First-principles data

a subsurface O interstitial in TiSi(210) (Si/Ti termination) (axes b < c < a, 1.0 O atoms/nm², most stable site up to 2.15 Å deep) was studied in rev-vdW-DF2 (remark: a host atom moved far off its site), where its frozen-host frequency of the lowest-lying of the three vibrational modes of the oxygen atom equals 258 1/cm, its ν_mid(O) (middle of 3 modes, fixed host) equals 515 1/cm and its highest of the three vibrational frequencies of O (host atoms fixed) equals 553 1/cm.
Within DFT (r2SCAN), a single O atom inserted into amorphous W50Si20N30 (in one cell, at the most stable site, with nearby atoms Si 1.65, W 2.00, W 2.15 Å away) (remark: a learned potential made the glass) is found to have an O vib. freq. (lowest of 3, fixed host) of 315 1/cm, a ν2 of O (fixed host, ν1 ≤ ν2 ≤ ν3) of 458 1/cm and a highest of the three O vibrational frequencies with host atoms fixed of 755 1/cm.
Within rev-vdW-DF2, an interstitial O atom beneath the Ru(10-11) surface (weakest-bound of 10 O_ads per cell (15.1 nm⁻²) taken to its lowest-energy site with depth between 2.15 and 4.3 Å, the rest remaining O_ads) is found to have a frozen-host frequency of the lowest-lying of the three vibrational modes of the oxygen atom of 599 1/cm, a ν_mid(O) (middle of 3 modes, fixed host) of 613 1/cm and a highest of the three vibrational frequencies of O (host atoms fixed) of 700 1/cm.
subsurface interstitial O under the Si-terminated C49-TiSi2(021) surface (axes a < c < b, 1.2 O atoms/nm², most stable site up to 2.37 Å deep) was studied in rev-vdW-DF2 (remark: the real surface would probably be partly covered by its own adatoms; metastable, as a structure with a displaced host atom lies lower), where its frozen-host frequency of the lowest-lying of the three vibrational modes of the oxygen atom equals 315 1/cm, its ν_mid(O) (middle of 3 modes, fixed host) equals 407 1/cm and its highest of the three vibrational frequencies of O (host atoms fixed) equals 532 1/cm.
the transition state for diffusion of O into the Si-terminated hexagonal MoSi2(10-11) surface (1.4 O atoms/nm², between its most stable site on the surface and that up to 2.15 Å deep) was studied in rev-vdW-DF2 (remark: the saddle leads to a state with a displaced host atom), where its smaller of the two oxygen normal-mode frequencies transverse to the reaction path with the host immobilized equals 250 1/cm and its higher frequency of the two O modes orthogonal to the reaction coordinate in a rigid host equals 457 1/cm.